DFT results

Compound & Symmetry & Case & Method & Remark & Result \\
\hline
Ir$_3$Co$_4$Rh & P4mm & - & optB88-vdW & - & N(E) within ~0.2 eV of E$_F$ 1.394 states/eV per atom; spin polarisation of the electronic states near the Fermi level -19.01 %; highest spin moment of any atom 1.661 μB \\
Ta3MnO8 & Cm & on the lattice of V3MnO8 & PBEsol+DMFT & - & calculated energy band gap 0.00 eV \\
monteponite (cadmium oxide) & - & (110)-plane biaxial strain: +1% & r2SCAN-L & - & N(E) within ~0.2 eV of E$_F$ 0.191 states/eV per atom; average Fermi velocity 1.964 10⁵ m/s; elastic strain energy 1.547 meV per atom; average of the two in-plane principal stresses (tension taken as positive) 1.983 GPa \\
HfPt$_6$Ag & Cmmm & ordered P4/mmm structure & MACE-MPA-0 (machine-learned potential) & - & atomic volume 16.2 Å³/atom \\
InGa$_5$BP$_7$ & R3m & - & AK13 & doubtful: the gap is so narrow that the bands may be inverted & effective mass of electrons 0.24 m₀ \\
MnRu$_3$Ga$_4$ & P4/mmm & - & AM05 & - & N(E) within ~0.2 eV of E$_F$ 0.714 states/eV per atom; spin polarisation of the electronic states near the Fermi level -5.13 %; highest spin moment of any atom 2.476 μB \\
MnTiSb2 & P-3m1 & spins 120° spiral & DFT-HSE06 & - & net magnetic moment μ 0.00 μB per atom \\
Ba$_2$BiTaO$_6$ & C2/m & -3% uniaxial deformation along [010] & DFT-PBEsol & - & atomic volume 15.3 Å³/atom \\